Formula  Space group  Theory  Computed band gap [eV]
Ca2Pd12Si7  #147  DFT-HSE06  0.00
Tl8Pb  #139  DFT-r2SCAN  0.00
BaGdNiFeO5  #99  DFT-HSE06  2.19
Ag2ScAlSe4  Pmn21  DFT-HSE06  2.66
SrCaCuO3  #12  DFT-r2SCAN  1.14
Cs3PbIn3Br8  #166  DFT-HSE06  3.20
Hf3InC2 MAX phase  -  DFT-r2SCAN  0.00
TlPuGeS3  #11  DFT-HSE06  1.48
AcMoO4Br  #12  DFT-r2SCAN  2.65
Na2SrCaF8  #44  DFT-HSE06  0.00
PuSbO4(OH)2  P-1  DFT-HSE06  2.46
Na2BaThTe4  P2/m  r2SCAN+rVV10  1.60